As2Ga7P5 (R3m); r2SCAN; calculated electronic band gap: 1.5 eV
AgCs5O2Te (P4/mmm); PBEsol; calculated electronic band gap: 1.2 eV
CGe2Si4Sn (Cm), -4.5% biaxial (001) strain at constant perpendicular cell length; PBEsol; calculated electronic band gap: 0.0 eV
IrPdGe4 (P4/mmm); PBEsol; calculated electronic band gap: 0.0 eV
Br2Cl2In2Sn (C2/m); HSE06; calculated electronic band gap: 2.3 eV
STa6Te3 (Amm2), uniaxial [010] strain of -3%, laterally clamped; MGGAC; calculated electronic band gap: 0.0 eV
Cd4SeTe5Zn2 (P3m1), (0001)-plane biaxial strain: -3%; r2SCAN50; calculated electronic band gap: 3.6 eV
CaRhCu4 intermetallic (F-43m); HISS+SOC; calculated electronic band gap: 0.0 eV